{"compound": "amorphous indium-zinc oxide (5:1 In:Zn)", "system": "O atom (bonded to 3 In and 1 Zn; 3.65 Å from the defect) at an O vacancy (charge +2; the missing O was bonded to 2 In and 1 Zn; nearest metals Zn at 2.3 Å, In at 2.3 Å, In at 2.5 Å, Zn at 3.0 Å and Zn at 3.1 Å)", "method": "HSE06 on r2SCAN geometries", "remark": "such values missed their lab check; a learned potential made the glass", "NQCC C_Q for ¹⁷O [MHz]": 1.43}
{"compound": "gaseous Fe(CO)4(NMe3)⁻", "system": "doublet, in loosely held pieces, anion of: tetracarbonyl(trimethylamine)iron", "method": "ωB97X-D3(BJ)", "stockholder (Hirshfeld) charge on Fe [e]": -0.15, "Hirshfeld atomic spin population of iron": 0.82}